Simulation summary

According to r2SCAN+rVV10, Se95In5 glass (remark: a learned potential made the glass) has a harmonic c_V at 100 K of 0.227 kJ/(kg K), a harmonic c_V at 150 K of 0.264 kJ/(kg K), a harmonic c_V at 200 K of 0.281 kJ/(kg K), a harmonic c_V at 250 K of 0.290 kJ/(kg K), a harmonic c_V at 300 K of 0.296 kJ/(kg K) and a harmonic c_V at 400 K of 0.301 kJ/(kg K).
According to r2SCAN+rVV10, Y2O3-ZrO2-SiO2-HfO2 glass (26.9 mol% ZrO2, 13.4 mol% SiO2 and 10.4 mol% HfO2, balance Y2O3) (remark: a learned potential made the glass) has a harmonic c_V at 500 K of 0.512 kJ/(kg K) and a harmonic c_V at 600 K of 0.528 kJ/(kg K).
According to r2SCAN+rVV10, amorphous In78Zn22 oxide (remark: a learned potential made the glass) has a harmonic c_V at 500 K of 0.433 kJ/(kg K) and a harmonic c_V at 600 K of 0.444 kJ/(kg K).
According to r2SCAN+rVV10, amorphous Si65Ge15B11La9 oxide (remark: a learned potential made the glass) has a harmonic c_V at 500 K of 0.784 kJ/(kg K) and a harmonic c_V at 600 K of 0.832 kJ/(kg K).
At the r2SCAN+rVV10 level, Y2O3/ZrO2-doped HfO2 glass (8.1 mol% Y2O3 and 7.6 mol% ZrO2) (remark: a learned potential made the glass) shows a harmonic c_V at 500 K of 0.345 kJ/(kg K) and a harmonic c_V at 600 K of 0.356 kJ/(kg K).
According to r2SCAN+rVV10, Ge27Se26Si24Te23 glass (remark: a learned potential made the glass) has a harmonic c_V at 100 K of 0.204 kJ/(kg K), a harmonic c_V at 150 K of 0.249 kJ/(kg K), a harmonic c_V at 200 K of 0.275 kJ/(kg K), a harmonic c_V at 250 K of 0.291 kJ/(kg K), a harmonic c_V at 300 K of 0.300 kJ/(kg K) and a harmonic c_V at 400 K of 0.311 kJ/(kg K).
At the r2SCAN+rVV10 level, As42Se35Te23 glass (remark: a learned potential made the glass) shows a harmonic c_V at 500 K of 0.278 kJ/(kg K) and a harmonic c_V at 600 K of 0.279 kJ/(kg K).
At the r2SCAN+rVV10 level, Si0.49C0.12N0.15H0.24 glass (2.322 g/cc) (remark: a learned potential made the glass) shows a harmonic c_V at 100 K of 0.254 kJ/(kg K), a harmonic c_V at 150 K of 0.429 kJ/(kg K), a harmonic c_V at 200 K of 0.581 kJ/(kg K), a harmonic c_V at 250 K of 0.707 kJ/(kg K), a harmonic c_V at 300 K of 0.810 kJ/(kg K) and a harmonic c_V at 400 K of 0.960 kJ/(kg K).
At the r2SCAN+rVV10 level, amorphous Hf59La24Al17 oxide (remark: a learned potential made the glass) shows a harmonic c_V at 100 K of 0.134 kJ/(kg K), a harmonic c_V at 150 K of 0.197 kJ/(kg K), a harmonic c_V at 200 K of 0.246 kJ/(kg K), a harmonic c_V at 250 K of 0.282 kJ/(kg K), a harmonic c_V at 300 K of 0.309 kJ/(kg K) and a harmonic c_V at 400 K of 0.344 kJ/(kg K).
At the r2SCAN+rVV10 level, B0.54Si0.46O1.15N0.38 glass (remark: a learned potential made the glass) shows a harmonic c_V at 100 K of 0.270 kJ/(kg K), a harmonic c_V at 150 K of 0.425 kJ/(kg K), a harmonic c_V at 200 K of 0.564 kJ/(kg K), a harmonic c_V at 250 K of 0.687 kJ/(kg K), a harmonic c_V at 300 K of 0.794 kJ/(kg K) and a harmonic c_V at 400 K of 0.966 kJ/(kg K).
According to r2SCAN+rVV10, amorphous Si86Ti14 oxide (remark: a learned potential made the glass; the cells have voids) has a harmonic c_V at 500 K of 0.941 kJ/(kg K) and a harmonic c_V at 600 K of 1.00 kJ/(kg K).
According to r2SCAN+rVV10, B0.25C0.61H0.14 glass (2.478 g/cc) (remark: a learned potential made the glass) has a harmonic c_V at 100 K of 0.126 kJ/(kg K), a harmonic c_V at 150 K of 0.294 kJ/(kg K), a harmonic c_V at 200 K of 0.490 kJ/(kg K), a harmonic c_V at 250 K of 0.693 kJ/(kg K), a harmonic c_V at 300 K of 0.889 kJ/(kg K) and a harmonic c_V at 400 K of 1.23 kJ/(kg K).
At the r2SCAN meta-GGA level, non-crystalline Ni60Co24B16 (remark: a learned potential made the glass) shows a harmonic c_V at 100 K of 0.231 kJ/(kg K), a harmonic c_V at 150 K of 0.322 kJ/(kg K), a harmonic c_V at 200 K of 0.375 kJ/(kg K), a harmonic c_V at 250 K of 0.407 kJ/(kg K), a harmonic c_V at 300 K of 0.428 kJ/(kg K) and a harmonic c_V at 400 K of 0.452 kJ/(kg K).
At the r2SCAN+rVV10 level, SiO2-CaO-La2O3 glass (22.1 mol% CaO and 10.5 mol% La2O3, balance SiO2) (remark: a learned potential made the glass) shows a harmonic c_V at 100 K of 0.238 kJ/(kg K), a harmonic c_V at 150 K of 0.354 kJ/(kg K), a harmonic c_V at 200 K of 0.444 kJ/(kg K), a harmonic c_V at 250 K of 0.516 kJ/(kg K), a harmonic c_V at 300 K of 0.574 kJ/(kg K) and a harmonic c_V at 400 K of 0.658 kJ/(kg K).
At the r2SCAN+rVV10 level, Se68In17Ge15 glass (remark: a learned potential made the glass) shows a harmonic c_V at 500 K of 0.291 kJ/(kg K) and a harmonic c_V at 600 K of 0.293 kJ/(kg K).
At the r2SCAN+rVV10 level, HfO2-Al2O3-Ta2O5 glass (19.2 mol% Al2O3 and 13.2 mol% Ta2O5, balance HfO2) (remark: a learned potential made the glass) shows a harmonic c_V at 500 K of 0.387 kJ/(kg K) and a harmonic c_V at 600 K of 0.402 kJ/(kg K).
According to r2SCAN meta-GGA, amorphous Co62Fe19B14Si5 (remark: a learned potential made the glass) has a harmonic c_V at 500 K of 0.474 kJ/(kg K) and a harmonic c_V at 600 K of 0.481 kJ/(kg K).
According to r2SCAN+rVV10, Se68Ge16As9Si7 glass (remark: a learned potential made the glass) has a harmonic c_V at 100 K of 0.218 kJ/(kg K), a harmonic c_V at 150 K of 0.265 kJ/(kg K), a harmonic c_V at 200 K of 0.291 kJ/(kg K), a harmonic c_V at 250 K of 0.305 kJ/(kg K), a harmonic c_V at 300 K of 0.314 kJ/(kg K) and a harmonic c_V at 400 K of 0.323 kJ/(kg K).
According to r2SCAN meta-GGA, amorphous Co65B20Si15 (remark: a learned potential made the glass) has a harmonic c_V at 500 K of 0.523 kJ/(kg K) and a harmonic c_V at 600 K of 0.533 kJ/(kg K).
According to r2SCAN+rVV10, amorphous Si74Y15Ca11 oxynitride with 48% N (remark: a learned potential made the glass) has a harmonic c_V at 100 K of 0.211 kJ/(kg K), a harmonic c_V at 150 K of 0.343 kJ/(kg K), a harmonic c_V at 200 K of 0.456 kJ/(kg K), a harmonic c_V at 250 K of 0.550 kJ/(kg K), a harmonic c_V at 300 K of 0.628 kJ/(kg K) and a harmonic c_V at 400 K of 0.743 kJ/(kg K).
According to r2SCAN+rVV10, SnO2-In2O3-ZnO-Al2O3 glass (27.3 mol% ZnO, 13.7 mol% In2O3 and 10.6 mol% Al2O3, balance SnO2) (remark: a learned potential made the glass) has a harmonic c_V at 100 K of 0.176 kJ/(kg K), a harmonic c_V at 150 K of 0.262 kJ/(kg K), a harmonic c_V at 200 K of 0.330 kJ/(kg K), a harmonic c_V at 250 K of 0.381 kJ/(kg K), a harmonic c_V at 300 K of 0.419 kJ/(kg K) and a harmonic c_V at 400 K of 0.468 kJ/(kg K).
At the r2SCAN+rVV10 level, Te52Se30Sb18 glass (remark: a learned potential made the glass) shows a harmonic c_V at 100 K of 0.183 kJ/(kg K), a harmonic c_V at 150 K of 0.203 kJ/(kg K), a harmonic c_V at 200 K of 0.211 kJ/(kg K), a harmonic c_V at 250 K of 0.215 kJ/(kg K), a harmonic c_V at 300 K of 0.217 kJ/(kg K) and a harmonic c_V at 400 K of 0.219 kJ/(kg K).
At the r2SCAN+rVV10 level, TiO2-Ta2O5-HfO2-TeO2 glass (22.9 mol% TeO2, 14.3 mol% Ta2O5 and 8 mol% HfO2, balance TiO2) (remark: a learned potential made the glass) shows a harmonic c_V at 500 K of 0.491 kJ/(kg K) and a harmonic c_V at 600 K of 0.509 kJ/(kg K).
According to r2SCAN+rVV10, Zn0.69In0.31O1.155 glass (remark: a learned potential made the glass) has a harmonic c_V at 100 K of 0.207 kJ/(kg K), a harmonic c_V at 150 K of 0.294 kJ/(kg K), a harmonic c_V at 200 K of 0.359 kJ/(kg K), a harmonic c_V at 250 K of 0.405 kJ/(kg K), a harmonic c_V at 300 K of 0.438 kJ/(kg K) and a harmonic c_V at 400 K of 0.477 kJ/(kg K).
According to r2SCAN+rVV10, Al2O3-HfO2-Nb2O5 glass (37.4 mol% HfO2 and 5.7 mol% Nb2O5, balance Al2O3) (remark: a learned potential made the glass) has a harmonic c_V at 500 K of 0.610 kJ/(kg K) and a harmonic c_V at 600 K of 0.639 kJ/(kg K).
According to r2SCAN+rVV10, TiO2-SiO2-Nb2O5 glass (38.8 mol% SiO2 and 17.6 mol% Nb2O5, balance TiO2) (remark: a learned potential made the glass) has a harmonic c_V at 100 K of 0.232 kJ/(kg K), a harmonic c_V at 150 K of 0.360 kJ/(kg K), a harmonic c_V at 200 K of 0.461 kJ/(kg K), a harmonic c_V at 250 K of 0.541 kJ/(kg K), a harmonic c_V at 300 K of 0.604 kJ/(kg K) and a harmonic c_V at 400 K of 0.692 kJ/(kg K).
At the r2SCAN+rVV10 level, Si0.61Ca0.15Mg0.13B0.11O0.75N0.61 glass (remark: a learned potential made the glass) shows a harmonic c_V at 500 K of 0.976 kJ/(kg K) and a harmonic c_V at 600 K of 1.04 kJ/(kg K).
At the r2SCAN meta-GGA level, non-crystalline Ni63Ir28P9 (remark: a learned potential made the glass; some cells are partly ordered) shows a harmonic c_V at 500 K of 0.259 kJ/(kg K) and a harmonic c_V at 600 K of 0.261 kJ/(kg K).
According to r2SCAN+rVV10, amorphous Sn44In29Zn17W10 oxide (remark: a learned potential made the glass) has a harmonic c_V at 500 K of 0.433 kJ/(kg K) and a harmonic c_V at 600 K of 0.447 kJ/(kg K).
At the r2SCAN+rVV10 level, Te45S35P15Ge5 glass (remark: a learned potential made the glass; the alloy has partly unmixed) shows a harmonic c_V at 100 K of 0.209 kJ/(kg K), a harmonic c_V at 150 K of 0.249 kJ/(kg K), a harmonic c_V at 200 K of 0.273 kJ/(kg K), a harmonic c_V at 250 K of 0.287 kJ/(kg K), a harmonic c_V at 300 K of 0.297 kJ/(kg K) and a harmonic c_V at 400 K of 0.308 kJ/(kg K).
At the r2SCAN+rVV10 level, Zn0.79In0.13Sn0.08O1.145 glass (remark: a learned potential made the glass) shows a harmonic c_V at 100 K of 0.215 kJ/(kg K), a harmonic c_V at 150 K of 0.306 kJ/(kg K), a harmonic c_V at 200 K of 0.373 kJ/(kg K), a harmonic c_V at 250 K of 0.422 kJ/(kg K), a harmonic c_V at 300 K of 0.456 kJ/(kg K) and a harmonic c_V at 400 K of 0.497 kJ/(kg K).
At the r2SCAN+rVV10 level, Zr0.56Hf0.44O2 glass (remark: a learned potential made the glass) shows a harmonic c_V at 500 K of 0.414 kJ/(kg K) and a harmonic c_V at 600 K of 0.427 kJ/(kg K).